First-principles data

compound & method & relative energy vs. the R3m polymorph [meV atom⁻¹] \\
\hline
wurtzite carborundum & GGA-PBEsol & 2.43 \\